Compound & Case & Theory & Remark & Result \\
\hline
In on Hf's site near the interface of amorphous HfO2 on amorphous InGaZn4O7 & 6.0 Å into the amorphous HfO2 from interface 2, at a site bonded to 6 O & HISS & one site in one model; a metastable level in HSE06; involves a charge at which the stack's own anions bond to each other; the same calculation in HSE06 missed its lab check & transition level above valence band of amorphous InGaZn4O7 (+1/0) 2.54 eV \\
interstitial gallium near the interface between amorphous Al$_2$O$_3$ and the underlying amorphous InGaZn$_4$O$_7$ & located 0.2 Å inside the amorphous Al$_2$O$_3$ layer from interface 1, coordinated by 4 O at charge +3 and by 3 O + 2 Zn at charge +1 & HSE06 & one site in one model; a metastable level; not converged with the cell's size; this method missed its lab check & transition level above valence band of amorphous InGaZn4O7 (+2/+1) 1.89 eV; transition level below conduction band of amorphous InGaZn4O7 (+2/+1) 0.59 eV; transition level above valence band of amorphous Al2O3 (+2/+1) 1.75 eV; transition level below conduction band of amorphous Al2O3 (+2/+1) 3.69 eV \\